B1 Co1 Li2 O4 (#82) | r2SCAN+U | maximum on-site magnetic moment: 2.82 μB | magnetization: 0.00 T | E(lowest non-FM order) − E(FM): -12 meV per magnetic atom
Cs2 F6 Zr1 (#225) | r²SCAN | E_form: -3.66 eV per atom
Li1 Pt4 Zn3 (#47) | r²SCAN | mass per unit volume: 14.71 g/cm^3 | E_coh: 4.21 eV per atom | DOS at the Fermi level: 0.24 per eV per atom
As2 Ca1 Cd2 (#164) | r²SCAN | calculated Eg: 0.77 eV
Ga1 Mn3 N1 (#221) | r²SCAN | rigidity modulus: 67.4 GPa | Young's modulus of elasticity: 168 GPa
Ni3PtH (Pm-3m) | r²SCAN | maximum on-site magnetic moment: 0.60 μB | magnetization: 0.48 T | absolute DOS spin polarization at EF: 64 % | E(lowest non-FM order) − E(FM): 24 meV per magnetic atom
As2 Cs1 Fe2 (#139) | r2SCAN+rVV10 | maximum on-site magnetic moment: 2.86 μB | magnetization: 0.00 T | absolute DOS spin polarization at EF: 0.0 % | E(lowest non-FM order) − E(FM): -338 meV per magnetic atom
vacancy-ordered double perovskite Cs2PdBr6 (#225), (111) surface plane | DD-RSH-CAM, with the vacuum from r2SCAN | DD-RSH-CAM ionization potential: 7.50 eV | electron affinity χ calculated with DD-RSH-CAM: 4.71 eV
KRhSnBr6 (R3) | HSE | calculated direct band gap: 2.65 eV
B4 Gd1 V1 (#65) | r²SCAN | mass per unit volume: 6.85 g/cm^3 | E_coh: 6.29 eV per atom | DOS at the Fermi level: 0.22 per eV per atom
Al1 Ge1 Mn2 Th1 (#129) | r²SCAN | E_form: -0.45 eV per atom
Br3 I1 Mo1 (#2) | r2SCAN+rVV10 | mass per unit volume: 4.79 g/cm^3 | energy above the convex hull of competing phases: 26 meV atom⁻¹ | E_coh: 2.97 eV per atom
As1 Cu1 Sr1 (#194), temperature: 300 | a constant relaxation time in r2SCAN with spin-orbit coupling | S (undoped, T = 300 K): 60 μV/K
O8 Ti3 V1 (#21) | r²SCAN | maximum on-site magnetic moment: 0.79 μB | magnetization: 0.00 T | absolute DOS spin polarization at EF: 30 % | E(lowest non-FM order) − E(FM): -12 meV per magnetic atom
Na1 P3 Rh6 Si1 (#187) | r²SCAN | rigidity modulus: 72 GPa | Young's modulus of elasticity: 194 GPa
Sc2BC2 (I4/mmm) | GGA-PBE | rigidity modulus: 71.7 GPa | Young's modulus of elasticity: 183 GPa
Ge1 P2 Si1 (#160), gap: HSE06, wavelength: 589, thickness: 500 | r2SCAN with independent particles and HSE06's gap, at 589 nm | index of refraction n for 589 nm light: 3.26 | birefringence at 589 nm: 0.296
Ba2 Hg1 P2 (#36) | r2SCAN+rVV10 | mass per unit volume: 5.90 g/cm^3 | energy above the convex hull of competing phases: 14 meV atom⁻¹ | E_coh: 3.47 eV per atom
KNaBr2 (R-3m) | DD-r2SCANH with spin-orbit coupling | calculated Eg: 7.28 eV
rhombohedral CsGeCl3 (R3m) | r2SCAN+rVV10 | mass per unit volume: 3.37 g/cm^3 | energy above the convex hull of competing phases: -29 meV atom⁻¹ | E_coh: 3.35 eV per atom; vs experiment: CsGeCl3 (hexagonal): density = 3.15 g/cm³ (298 K)
Mg(OH)2·H2O (P1) | r2SCAN+D3 | mass per unit volume: 2.11 g/cm^3 | energy above the convex hull of competing phases: 56 meV atom⁻¹
Li6PdI8 (Fm-3m) | r2SCAN+rVV10 | mass per unit volume: 4.66 g/cm^3 | energy above the convex hull of competing phases: 29 meV atom⁻¹ | E_coh: 2.84 eV per atom
Th3Mn2Co2Si4 (I4mm) | r²SCAN | atomic volume: 18.5 Å^3/atom
Fe1 O1 (#131) | HSE | calculated direct band gap: 1.79 eV | mass per unit volume: 4.93 g/cm^3; vs experiment: Fe1 O1 (wustite, Fm-3m): density = 5.88 g/cm³